First-principles data

TM gives La2PdZnSb2O2 in No. 115 a near-Fermi-level density of states (DOS, window half-width ≈ 0.2 eV) of 0.294 states/eV per atom.
DFT-PBEsol predicts that YbScRh2Te2 in No. 115 (under biaxial strain of -0.5% in the (001) plane) has a volume of 20.8 A^3/atom.
DFT-HSE06 predicts that La2CdPtO6 in R-3 (+2.4% uniaxial strain along [1-100]) has a volume of 13.8 A^3/atom.
DFT-PBEsol predicts that Ca2CoAlO6 in C2/m has a calculated VBM–CBM gap of 0.00 eV.
DFT-PBEsol gives V2NiAl2B2 in Cmmm (-2% biaxial strain in the (001) plane) a volume of 10.3 A^3/atom.
SevenNet-0 (machine-learned potential) predicts that Li3MgV2Pd18 in No. 107 has a stiffness matrix element C44 of 52.11 GPa, a VRH Poisson's ratio of 0.370, a longitudinal sound speed in the polycrystalline material of 4.332 km/s, a v_t (polycrystal) of 1.969 km/s and a Debye temperature Θ_D from the average sound velocity of 268.1 K.
DFT-r2SCAN predicts that In7N3Sb2As2 in P1 (at 1 GPa) has a lattice parameter a of 6.946 Å, a b of 6.959 Å, a unit-cell edge length c of 6.984 Å, a crystallographic density D_x of 6.385 g/cm3, a mean nearest-neighbour (NN) spacing of 2.364 Å and a shortest In nearest-neighbour distance of 2.198 Å.
DFT (LDA) gives BaCaRuInO6 in No. 216 (remark: not the ground state) a net magnetization of 0.28 μB/atom.
r²SCAN+rVV10 gives ordered Hf0.8Zr0.2Se1.6Te0.4 in No. 156 a near-Fermi-level density of states (DOS, window half-width ≈ 0.4 eV) of 0.170 states/eV per atom.
DFT-r2SCAN gives Mg3Y4Co2 in No. 10 (uniaxial [100] strain of +1.5%, laterally clamped) a mean nearest-neighbour (NN) spacing of 2.776 Å, a shortest Y nearest-neighbour distance of 2.683 Å and a maximum first-shell Y–neighbour separation r_max of 2.899 Å.
SevenNet-0 (machine-learned potential) predicts that Sr8Ir4CoCu3 in No. 160 has a heat of formation of -0.16 eV per atom.
DFT-HSE06 predicts that CaLuSi2 in No. 38 has a volume of 21.7 A^3/atom.
DFT-HSE06 predicts that ZrRu5Si4 in No. 123 has a near-Fermi-level density of states (DOS, window half-width ≈ 0.2 eV) of 0.272 states/eV per atom.
DFT-PBEsol gives Ir3RuTe8 in No. 148 a volume of 22.2 A^3/atom.
HISS predicts that Fe8Co4PbGe3 in No. 215 has a calculated VBM–CBM gap of 0.00 eV.
PET-OMat-S (machine-learned potential) predicts that VMnCo4Ga2 in No. 166 (R-3m ordering, 50% unlike pairs) has a volume of 11.9 A^3/atom.
vdW-DF2 gives Cu5Zn2Al in No. 139 a heat of formation of -0.17 eV per atom.
DFT-r2SCAN gives spinel titanium disulfide (+2% (110) biaxial strain, out-of-plane dimension fixed) a strain-induced change in total energy of 5.483 meV/atom and an average in-plane normal stress (+ tensile, − compressive) of 2.444 GPa.
DFT-r2SCAN gives GdAlH6 in No. 166 a G_VRH of 56.39 GPa, a VRH Young's modulus of 135.6 GPa, a stiffness matrix element C11 of 148.0 GPa, a stiffness matrix element C12 of 31.45 GPa, a stiffness matrix element C13 of 20.18 GPa and a stiffness matrix element C33 of 259.4 GPa.
rVV10 predicts that HfTe in P4/nmm (+2.4% biaxial strain in the (001) plane) has a volume of 26.6 A^3/atom.
DFT-PBEsol gives Y3Rh2Pt in P4/mmm (on the lattice of Sc3Rh2Pt) a G_VRH of 42.79 GPa, a VRH Young's modulus of 121.1 GPa, a stiffness matrix element C11 of 285.6 GPa, a stiffness matrix element C12 of 210.1 GPa, a stiffness matrix element C13 of 229.4 GPa and a stiffness matrix element C33 of 240.4 GPa.
DFT-r2SCAN predicts that MoZn4Cd2 in No. 139 (remark: doubtful: the average over energy may be far from the value at the Fermi level itself, and can even change the other way) has a near-Fermi-level density of states (DOS, window half-width ≈ 0.2 eV) of 0.614 states/eV per atom.
DFT-PBEsol gives a free-standing 2D crystal of CdSnSeTe (biaxial in-plane strain ε = -1%) a strain-induced change in total energy of 1.484 meV/atom and a mean normal membrane stress (tension positive) of -0.354 N/m.
PET-MAD-S 1.6 (machine-learned potential) predicts that Ga4GeSb2Se in No. 121 has a frequency of the lowest Γ-point optical mode (negative values denote imaginary frequencies) of 61.68 cm^-1.